Calculated properties

- amorphous Al2O3 surface with an OH density of 7.2 nm⁻², reaction O-H* + MoCl5 → O-MoCl4* + HCl at a full inhibitor layer of phenylphosphonic acid (bound by PhPO3H2 + OH* → PC6H6O3* + H2O; 3.6 per nm²), slab cell with a surface area of 1.11 nm²: HSE06-D3(BJ)//r2SCAN+rVV10 (remark: not checked against measurements; one patch of a glass that a learned potential made; other bonds change too; the slab has a lower form) reaction energy from the separated reactants to the adsorbed products 1.75 eV, net reaction energy with reactants and products at infinite separation 1.80 eV
- bare Ru(0001), reaction Ru(tmm)(CO)3 → Ru(tmm)(CO)3* (between the inhibitors; Ru(tmm)(CO)3 = tricarbonyl(trimethylenemethane)ruthenium) at a full inhibitor layer of butyl(dimethylamino)dimethylsilane (bound by SiMe2(nBu)(NMe2) → SiC8H20N* + ½ H2; 1.9 per nm²), 1.57 nm² cell: rev-vdW-DF2//r2SCAN+rVV10 (remark: not checked against measurements; the inhibitors move aside, over an unknown barrier) reaction energy from the separated reactants to the adsorbed products -1.57 eV
- bare Cu(111) surface, reaction [C2H3O2]* + Ru(chd)(CO)3 → [C2H3O2]Ru(chd)(CO)2* + CO (Ru(chd)(CO)3 = tricarbonyl(1,3-cyclohexadiene)ruthenium) at a full inhibitor layer of acetic acid (bound by AcOH → C2H3O2* + ½ H2; 6.7 per nm²), less one molecule per cell,, slab cell with a surface area of 1.48 nm²: optB88-vdW//r2SCAN+rVV10 (remark: not checked against measurements) reaction energy from the separated reactants to the adsorbed products 0.89 eV, net reaction energy with reactants and products at infinite separation 0.91 eV
- bare W(110) surface, reaction C4H9S* → C4H9* + S* at a full inhibitor layer of butanethiol (bound by BuSH → C4H9S* + ½ H2; 6.1 per nm²), slab cell with a surface area of 1.48 nm²: rev-vdW-DF2//r2SCAN+rVV10 (remark: r2SCAN+rVV10 missed its lab check on layers' densities and losses; the products may lie far above their lowest places) reaction energy before product desorption -0.28 eV
- dried non-crystalline SiO2 featuring exposed, strained Si sites and free OH groups at an areal density of 1.4 nm⁻², reaction Mo(PhEt)2 → Mo(PhEt)* + PhEt (with further changes of bonds; Mo(PhEt)2 = bis(ethylbenzene)molybdenum), slab cell with a surface area of 1.45 nm²: rev-vdW-DF2//r2SCAN+rVV10 (remark: not checked against measurements; one patch of a glass that a learned potential made; the slab has a lower form) energy of the separated products relative to the separated reactants, with surface annealing -0.17 eV
- fluorine-functionalized amorphous HfO2 at a coverage of 6.7 F/nm², reaction HfCl4 → HfCl4* (between the inhibitors) at a full inhibitor layer of aniline (bound by aniline → aniline*; 3.3 per nm²), less one molecule per cell,, slab cell with a surface area of 1.19 nm²: optB88-vdW//r2SCAN+rVV10 (remark: not checked against measurements; one patch of a glass that a learned potential made; the slab has a lower form) reaction energy from the separated reactants to the adsorbed products -1.73 eV
- O-covered TiN(111) (1 ML O in the sites the next N layer would occupy), 1/3 of the O carrying H, reaction O-H* + Hf(OtBu)4 → O-Hf(OtBu)3* + tBuOH (Hf(OtBu)4 = tetrakis(tert-butoxo)hafnium), slab cell with a surface area of 1.62 nm²: RPBE//r2SCAN+rVV10 (remark: not checked against measurements) net reaction energy with reactants and products at infinite separation 0.29 eV
- OH/H-terminated Si(100)-(2×1) (one of each per dimer, all OH on the same side of the dimer row), reaction O-H* + Ru(tmm)(CO)3 → O-Ru(CO)3(tmm·H)* (Ru(tmm)(CO)3 = tricarbonyl(trimethylenemethane)ruthenium), slab cell with a surface area of 1.18 nm²: rev-vdW-DF2//r2SCAN+rVV10 (remark: not checked against measurements) reaction energy from the separated reactants to the adsorbed products -0.48 eV
- β-Si3N4(0001) slab with surface densities of 6.0 nm⁻² for Cl and 6.0 nm⁻² for NH, reaction Cl* + MoF6 → F* + MoF5Cl, slab cell with a surface area of 1.50 nm²: rev-vdW-DF2//r2SCAN+rVV10 (remark: not checked against measurements) reaction energy from the separated reactants to the adsorbed products -0.62 eV, net reaction energy with reactants and products at infinite separation -0.35 eV, desorption energy of the gaseous by-product 0.27 eV
- amorphous MoO3 with 4.1 OH per nm² (a model of molybdenum's native oxide), reaction [C4H9O3P]H* + Ru(EtCp)2 → [C4H9O3P]Ru(EtCp)* + EtCpH (Ru(EtCp)2 = bis(ethylcyclopentadienyl)ruthenium) at a full inhibitor layer of butylphosphonic acid (bound by BuPO3H2 + OH* → PC4H10O3* + H2O; 3.4 per nm²), less one molecule per cell,, 1.46 nm² cell: rev-vdW-DF2//r2SCAN+rVV10 (remark: not checked against measurements; may be too low, as electrons probably enter the slab's coarsely sampled conduction band; one patch of a glass that a learned potential made; the reference layer relaxed to a lower form) reaction energy from the separated reactants to the adsorbed products 0.18 eV, net reaction energy with reactants and products at infinite separation 1.85 eV
- amorphous Ta2O5 with 4.7 OH per nm² after RuCp2 chemisorption by O-H* + RuCp2 → O-Ru(C5H5)* + CpH, reaction Ru(C5H5)* + H2 → RuH* + CpH, slab cell with a surface area of 1.27 nm²: optB88-vdW//r2SCAN+rVV10 (remark: not checked against measurements; one patch of a glass that a learned potential made; the reference surface relaxed to a lower form; the slab has a lower form) net reaction energy with reactants and products at infinite separation 2.58 eV
- bare Rh(111), reaction Hf(NMe2)4 → C8H23HfN4* + H* (by C-H scission; Hf(NMe2)4 = tetrakis(dimethylamido)hafnium), 0.99 nm² cell: r2SCAN+rVV10 (remark: not checked against measurements; r2SCAN+rVV10's magnetism here may be an artefact) reaction energy from the separated reactants to the adsorbed products -4.44 eV